| Compound | Space group | Case | Theory | Remark | Result |
|---|---|---|---|---|---|
| layer of atomic N on the Al/Sc-terminated Al3Sc(111) surface | - | N coverage of 4.6 atoms/nm² | BEEF-vdW on rescaled rev-vdW-DF2 geometries | the same calculation in rev-vdW-DF2 missed its lab check on pure metals | mean adsorption energy per N atom (N taken from gaseous NH3 minus 3/2 H2, negative if exothermic) -0.54 eV |
| gaseous Co(CO)(NO)(SMe2) | - | name: carbonyl(dimethyl sulfide)(nitrosyl)cobalt | B2GP-PLYP-D3(BJ)//ωB97X-D3(BJ) | not checked against measurements; an electronic state is unsure | ionization energy without geometry relaxation 7.54 eV; adiabatic ionization energy 7.38 eV |
| Al–Ta pair (neutral atoms, isolated) | - | state: lowest found, energy reference: free atoms | scalar-relativistic CCSD(T) | not checked against measurements | two-body interaction energy at 0.8 Å separation 271.3 eV |
| gas-phase ion-pair formation e⁻ + SeH(vinyl) → SeH⁻ + C2H3⁺ + e⁻ | - | - | r²SCAN-D4//ωB97X-D3(BJ) | not checked against measurements | Eth (thermochemical, 0 K) 9.61 eV |
| a-InGaZnO4 obtained at a quenching rate of 270 K ps⁻¹ | - | O atom (bonded to 1 Ga and 3 Zn; 3.22 Å from the defect) at an O vacancy holding one H (charge -1; as H on metal; the missing O was bonded to 2 In and 1 Ga; nearest metals Zn at 1.5 Å, In at 1.9 Å, Zn at 2.1 Å, Zn at 2.6 Å and Ga at 3.0 Å) | HSE06 on r²SCAN geometries | such values missed their lab check; a learned potential made the glass; metals trap two of the electrons, and in HSE06 such forms are almost never as stable as charge +1; includes a lasting rearrangement of the glass | ¹⁷O NMR quadrupolar coupling parameter C_Q -2.45 MHz |
| Mo3Al | Pm-3n | Cl at a vacancy trap on the Mo sublattice | PBEsol on rescaled r²SCAN geometries | not checked against measurements | base-10 logarithm of the number of vacancies per host atom needed to bind half of the chlorine atoms at 100 °C -80.8; base-10 logarithm of the number of vacancies per host atom needed to bind half of the chlorine atoms at 400 °C -45.4; base-10 logarithm of the number of vacancies per host atom needed to bind half of the chlorine atoms at 800 °C -29.0 |
| outward diffusion of F at the Si-terminated CoSi2(111) surface | - | 2.0 F atoms/nm², from its most stable site 2.58 to 5.16 Å deep to that up to 2.58 Å deep | rev-vdW-DF2 | not checked against measurements; the thin clean slab is slightly more stable with its upper planes slid | overall electronic energy barrier (w/o ZPVE) 0.46 eV; ZPE(TS) − ZPE(IS) -0.01 eV; frequency prefactor evaluated at 300 °C 4.6e+12 s⁻¹ |
| monoclinic HfO2(-111) hydroxylated to 2.3 bridged and 2.3 terminal OH groups/nm² | - | surface O atom (bonded to 3 Hf; 3.2 Å below the surface's top heavy atom; one of 3 alike) | r²SCAN on r²SCAN+rVV10 geometries | - | O Bader charge (ground state) -1.28 e; Q_Bader of O (final state, incl. core-hole charge) -0.78 e |
| H in place of one Cu atom 2.1 Å below the Cu(111) surface | - | H sits at the side of the vacancy, whose formation is included | BEEF-vdW on rescaled rev-vdW-DF2 geometries | the same calculation in rev-vdW-DF2 missed its lab check on pure metals; metastable, as the impurity lies lower away from the site | substitution energy (H taken from gaseous ½ H2, Cu returned to solid Cu) 1.28 eV; E_segr from a like site at 4.1 Å depth to this site (negative if exothermic) -0.09 eV |
| CCHCHCHCHO(a) → CCHCHCHCO(a) + H(a) on the Rh(211) facet | - | - | rev-vdW-DF2 | this method missed its lab check | intrinsic activation energy of the surface step, from the adsorbed reactant 0.57 eV |
| dissociative ionization of gas-phase ScH2(OH) by electron impact to give ScH(OH)⁺ + H + 2e⁻ | - | - | PBE0-D3(BJ)//ωB97X-D3(BJ) | not checked against measurements | Eth (thermochemical, 0 K) 9.21 eV |
| non-crystalline Al2O3 with 7.2 surface OH groups per square nanometer | - | reaction [C5H7O2]* + Mo(cht)(CO)3 → [C5H7O2]Mo(cht)(CO)2* + CO (Mo(cht)(CO)3 = tricarbonyl(cycloheptatriene)molybdenum) at a full inhibitor layer of acetylacetone (enol) (bound by Hacac + OH* → C5H7O2* + H2O; 3.6 per nm²), less one molecule per cell,, surface cell area 1.11 nm², p = 10 Pa | transition-state theory on HSE06-D3(BJ)//r²SCAN+rVV10 | not checked against measurements; a lower path may exist; from a constrained structure, not a true saddle; one patch of a glass that a learned potential made; the slab has a lower form; the top may be a constrained point on the way into the layer; with estimated vibrations | log10(k/s⁻¹) from the adsorbed state at 250 °C -15.4 |